DFT results

formula; symmetry; system; theory; remark; result
Cs₂Sb₂Fe₂O₇; P3̄m1; -; PBE+U; -; net magnetic moment μ 0.00 μB per atom
Al₂In₃As₅; Cm; -; MACE-MPA-0+D3(BJ) (machine-learned potential); -; minimum optical phonon frequency ω_min at the Γ point (imaginary modes negative) 49.28 cm-1
Lu4PdGe8; Pmm2; -; CHGNet 0.3.0 (machine-learned potential); -; atomic volume 20.1 Å³/atom
Ga₄P₃Sb; Amm2; -; SevenNet-l3i5 (machine-learned potential); -; bulk modulus 61 GPa
Nb₂Hf₂ZrN₅; R3m; -; DFT (PBE); -; near-Fermi-level density of states (DOS, window half-width ≈ 0.2 eV) 0.365 states/eV per atom
ScSbO4; Cmmm; +1.8% shear strain between [001] and [010]; DFT (PBE); without LO-TO splitting; maximum zone-center phonon frequency (no LO-TO splitting) 731 cm-1
Bi₂LaLiO₇; I4̄m2; -; DFT-LDA; -; "cell parameter a 4.029 Å; lattice parameter c 19.63 Å; theoretical density 7.042 g/cm^3; average distance from each atom to its closest neighbor 2.117 Å; shortest bond length from La to its first coordination sphere 2.579 Å; maximum first-shell La–neighbour separation r_max 2.849 Å"
Ge2HfZrO6; P4mm; -; SevenNet-0 (machine-learned potential); -; minimum optical phonon frequency ω_min at the Γ point (imaginary modes negative) -262.6 cm-1